First-principles data

Calculations on a fluorine atom occupying an oxygen lattice site in SiGeN$_2$O in P2$_1$ (16.7% F doping) with PBEsol+D3(BJ) yield a calculated widest gap near the Fermi level of 1.834 eV and a calculated gap between filled and empty levels of 0.509 eV.
With r2SCAN+D3(BJ), we obtain for a germanium atom occupying a gallium lattice site (next to 1 Ga and 3 S) in GaAlSeS in P3m1 (site fraction 1/8) (remark: doubtful: the moment doesn't fit the electron count, so bands are partly filled on this k-mesh) a calculated widest gap near the Fermi level of 0.503 eV and a calculated gap between filled and empty levels of 0.000 eV.